First-principles data

Compound; Space group; Method; Result
Nb3In; Pm-3n; DFT-PBEsol; electronic density of states near the Fermi level (within about 0.2 eV) 1.550 states/eV per atom
ordered Al2Sn0.5Si0.5S; I-4; DFT-r2SCAN; cell volume per atom 23.1 Å^3/atom